DFT results

We ran transition-state theory on rev-vdW-DF2//r²SCAN+rVV10 on the reaction Ru(tmm)(CO)3 → C7H5O3Ru* + H* (by C-H scission; Ru(tmm)(CO)3 = tricarbonyl(trimethylenemethane)ruthenium) at a full inhibitor layer of 3-hexyne (bound by hexyne → C6H9* + ½ H2; 3.2 per nm²) on Ru (0001), bare (1.57 nm² slab cell, gas phase at 10 Pa) (remark: not checked against measurements; the inhibitors move aside, over an unknown barrier; with estimated vibrations) and found that its Arrhenius activation energy of the reaction from the adsorbed state (250 °C) is 1.91 eV, its log10 of the rate constant of the reaction from the adsorbed state in s⁻¹ (250 °C) is -6.0, its log10 of the reverse rate constant in s⁻¹ (250 °C) is 4.6 and its log10 of the reaction probability per collision (250 °C) is -21.3. When SiH2SiH2/Mo(111) is calculated with r²SCAN+rVV10//rev-vdW-DF2 (remark: the same calculation in rev-vdW-DF2 missed its lab check), the formation energy (against SiH4(g) and H2(g)) is -3.49 eV. When a rearranged form of bare β-Ga2O3(010), after replacing 0.7 O per nm² by S (periodic surface cell, 1.37 nm² in area) is calculated with r²SCAN+rVV10 (remark: from a provisional projection), the mean S-Ga ICOHP (added S bonded to 2 Ga) is -6.42 eV and the mean S-Ga bond order ICOBI (added S bonded to 2 Ga) is 0.96. We ran PBE0-D3(BJ) on the gas-phase reaction MoF2 → MoF + F and found that its Mo-F distance to the leaving ligand in the reactant is 1.871 Å, its total Wiberg-Mayer bond order to the leaving ligand is 0.79, its relaxed force constant of the bond that breaks is 399 N/m, its Bader charge on the leaving ligand in the reactant is -0.68 e and its electronic dissociation energy to unrelaxed fragments is 500 kJ/mol. When the reaction Hf(acac)4* → Hf vacancy + Hf(acac)4(g) at a top Hf atom (originally bonded to 6 F) on HfF4(100) facet (periodic surface cell, 1.52 nm² in area) is calculated with ωB97M-V//r²SCAN+rVV10 (remark: not checked against measurements; a state may be metastable; crowded by its periodic images), the desorption energy of the etch product is 3.89 eV. We ran HSE06 on r²SCAN geometries on a Zn atom (bonded to 4 O; 3.82 Å from the defect) at an O vacancy (charge +2; the missing O was bonded to 1 In, 1 Ga and 1 Zn; nearest metals Zn at 2.0 Å, Ga at 2.3 Å, In at 2.5 Å, Ga at 3.1 Å and Ga at 3.3 Å) in amorphous InGaZnO4 (remark: such values missed their lab check; a learned potential made the glass) and found that its quadrupole coupling C_Q of ⁶⁷Zn is -10.5 MHz. When adsorbed atomic C on Ni/Si-terminated, (111)-oriented NiSi predosed with Si to a coverage of 13.0 × 10¹⁴ adatoms/cm² (slab area 1.16 × 10⁻¹⁴ cm² per cell) is calculated with rev-vdW-DF2 (remark: this method missed its lab check on clean surfaces; the surface itself rearranges), the formation energy (against CH4(g) and H2(g)) is 2.38 eV and the change in adsorption energy from the clean surface (positive if weaker) is 0.42 eV. We ran r²SCAN+rVV10 on initially bare Si(100), with buckled dimers (p(2×2)), after adsorbing 6.8 HF per nm² (1.18 nm² cell) (remark: a rebuilt layer, which a real surface needn't reach) and found that its number of broken back bonds in the cell is 6. When a neutral Cl atom interacting with a neutral Ta atom in vacuum (lowest-energy electronic state found) is calculated with scalar-relativistic r²SCAN, the energy of the next electron configuration found above the lowest (1.3 Å apart) is 0.71 eV, the energy of the next electron configuration found above the lowest (1.4 Å apart) is 0.71 eV, the energy of the next electron configuration found above the lowest (1.5 Å apart) is 0.66 eV, the energy of the next electron configuration found above the lowest (1.6 Å apart) is 0.47 eV, the energy of the next electron configuration found above the lowest (1.8 Å apart) is 0.14 eV and the energy of the next electron configuration found above the lowest (2 Å apart) is 0.07 eV. When the gas-phase reaction SiH3Me + NH3 → SiH2Me(NH2) + H2 is calculated with transition-state theory on PBE0-D3(BJ) (remark: not checked against measurements; the barrier from the reactants' complex may be much higher), the log10 of the rate per molecule in s⁻¹ under 100 Pa of the co-reactant (200 °C) is -13.9, the log10 of the rate per molecule in s⁻¹ under 100 Pa of the co-reactant (300 °C) is -10.9 and the log10 of the rate per molecule in s⁻¹ under 100 Pa of the co-reactant (400 °C) is -8.8. When Ba-doped m-Hf0.5Zr0.5O2 (P21/c), 3.12 cat% Ba, with 1.56% compensating O vacancies (in-plane lattice fixed to the polar phase's (001) plane at -1% biaxial strain, most stable orientation of this phase, one Zr16Hf15BaO63 special quasirandom structure) is calculated with DFT (r2SCAN) (remark: not checked against measurements), the mean static permittivity (at fixed strain) is 18.8, the static permittivity normal to the film (at fixed strain, with its long axis along the film's normal and its twofold axis in the film's plane) is 16.2, the mean optical permittivity is 4.72, the lowest principal static permittivity (at fixed strain) is 15.7, the middle principal static permittivity (at fixed strain) is 20.3 and the highest principal static permittivity (at fixed strain) is 20.3. When an ordered monolayer of the amine C4H11N (R-NH2 → RNH2*, R = butyl) on clean (001) surface of monoclinic HfO2 (2-molecule cell, 2.53 molecules/nm²) is calculated with optB88-vdW on rev-vdW-DF2 geometries (remark: this kind of calculation missed its lab check; such changes were mostly too negative; includes a rearrangement of the surface), the change in work function on coating (the step in the vacuum level, with no band bending) is -1.88 eV. When the reaction O-H* + SiMe3(OMe) + MeNH2 → O-SiMe3* + MeOH + MeNH2 (first ligand exchange) on α-cristobalite SiO2(101) with 4.9 single silanols per nm² (1.63 nm² cell) is calculated with HSE06-D3(BJ)//r²SCAN+rVV10 (remark: not checked against measurements), the co-adsorption energy of both molecules before reaction (negative if bound) is -1.72 eV, the reaction energy (from the separated reactants to the separated products) is -0.38 eV, the reaction energy (from the separated reactants to the separated products, at the best site found) is -0.59 eV, the reaction energy (from the separated reactants to the adsorbed products, before desorption) is -1.64 eV and the desorption energy of both gaseous products is 1.26 eV. We ran DFT (r2SCAN) on wurtzite-type AlN with gallium substituted on 83.3% of the cation sites (single-domain, fully relaxed Ga40Al8N48 supercell, one special quasi-random structure) (remark: the same calculation in r2SCAN+rVV10 missed its lab check) and found that its piezoelectric constant d33 is 2.7 pm/V, its piezoelectric constant d31 is -1.4 pm/V, its piezoelectric constant d15 is -3.0 pm/V and its piezoelectric constant d33,f of a clamped film (along c) is 2.02 pm/V. When interstitial C near the interface of SiO2 on 4H-SiC(1-100) (1.1 Å into the amorphous SiO2 from interface 1, bonded to 1 C + 1 O at charge +2, bonded to 1 O + 2 Si at charge -2) is calculated with TASK (remark: one site in one model; shallow levels aren't counted; includes a wider rearrangement of the stack; the defect moves or rebonds away from this site), the stable charge with the Fermi level at the VBM of 4H-SiC is 2 e and the stable charge with the Fermi level at the CBM of 4H-SiC is -1 e. We ran binary-encounter-Bethe (BEB) theory on Hartree-Fock orbitals with an ωB97M-V threshold on gaseous As(tBu)Cl2 (name: (tert-butyl)dichloroarsine) (remark: not checked against measurements) and found that its peak total electron-impact ionization cross section is 19.8 Å² and its electron energy at the peak of the ionization cross section is 72 eV. We ran RPBE + Boltzmann transport on Heusler SnCuRh2 (space group Fm-3m, #225) (remark: the same calculation in r2SCAN missed its lab check) and found that its phonon-limited resistivity at 295 K is 5.45 μΩ cm, its phonon-limited resistivity at 373 K is 6.93 μΩ cm and its phonon-limited resistivity at 673 K is 12.2 μΩ cm. We ran HSE06 ΔSCF on an O atom (bonded to 2 Si at 1.63 to 1.64 Å with an angle of 132°; 2.5 Å from the defect's centre; 2.8 Å into the amorphous SiO2 from the interface) at an O vacancy (charge 0; 2.7 Å into the amorphous SiO2 from the interface) in a stack of SiO2 on Si0.75Ge0.25(001) pseudomorphic to Si (remark: atoms' shifts narrowly missed their lab check; one small model of the interface; the alloy is an ordered stand-in) and found that its core-level O 1s binding-energy shift (relative to the mean line inside the amorphous SiO2 without the defect) is -0.48 eV. We ran PBE0-D3(BJ) on r²SCAN+rVV10 geometries on one H2O molecule in a-SiCN:H (21 at.% H, Si46N32C26H28) (deepest energy well in a single cell, centered 2.02 Å from the closest atom of the undisturbed matrix, with a closest H–H contact of 1.67 Å) (remark: not checked against measurements; the glass is a bond-switching model; bonds of the glass change; for the intact gas, which may also react with the glass) and found that its solution energy (from the free gas, negative if bound) is -1.22 eV. We ran DFT (r2SCAN) on an O atom (bonded to 1 In and 3 Zn; 2.74 Å from the defect) at an O vacancy (charge +2; the missing O was bonded to 1 In, 1 Ga and 2 Zn; nearest metals In at 2.3 Å, Zn at 2.4 Å, Zn at 2.5 Å, Ga at 3.1 Å and Zn at 3.2 Å) in amorphous mixed oxide of indium, gallium and zinc in the atomic proportions 4:1:1 (remark: not checked against measurements; a learned potential made the glass; includes a lasting rearrangement of the glass; without the cell's charged background, about 0.2 eV higher per unit of positive charge; with the core hole its sign may differ) and found that its initial-state O 1s binding-energy shift (relative to its element's mean in the defect-free film) is 0.48 eV and its initial-state O 1s binding-energy shift (relative to the same atom without the defect) is 0.04 eV. When the reaction in which Br2 in water oxidizes the indium–arsenic bond of the InAs model cluster In(OH)2(H2O)-AsH2 (extra explicit H2O: 3, etchant: 1 mol/L, reaction type: multistep oxidation) is calculated with ωB97M-V/SMD//B3LYP-D4 (remark: this method missed its lab check; another path, with a much lower barrier, may be taken instead; rough, as its top isn't a saddle; the metal has fewer neighbors than in many solids, so may react far more easily than its film; the metal may hold too few waters; ωB97M-V's barriers on metals are below measured ones), the Gibbs energy barrier at 25 °C (largest rise from the reactants or any minimum reached first) is 12.4 kJ/mol and the log10 of the Eyring rate per bond in s⁻¹ (25 °C, 1 mol/L of etchant) is 10.6. When Ca-Si co-doped wurtzite AlN with 8.33% Ca and 8.33% Si on the cation sites ((0001) film, equibiaxial strain +1%, one SQS realization (Al40Ca4Si4N48), single polarization domain) is calculated with DFT (r2SCAN) (remark: the same calculation in r2SCAN+rVV10 missed its lab check), the piezoelectric constant d33,f of a clamped film (along its normal) is 5.40 pm/V. When gaseous SiF2(NHMe) (name: difluoro(methylamido)silicon) is calculated with binary-encounter-Bethe (BEB) theory on Hartree-Fock orbitals with an ωB97M-V threshold (remark: not checked against measurements), the electron-impact ionization rate coefficient (Maxwellian electrons, kT = 2 eV) is 2.1e-16 m³/s, the electron-impact ionization rate coefficient (Maxwellian electrons, kT = 3 eV) is 1.5e-15 m³/s, the electron-impact ionization rate coefficient (Maxwellian electrons, kT = 5 eV) is 9.1e-15 m³/s and the electron-impact ionization rate coefficient (Maxwellian electrons, kT = 10 eV) is 5.1e-14 m³/s. We ran rev-vdW-DF2 on the H-transfer step from adsorbed NH2NH to the Rh(111) surface, NH2NH* → NHNH* + H* (remark: this method missed its lab check) and found that its activation barrier from the adsorbed reactant is 1.06 eV.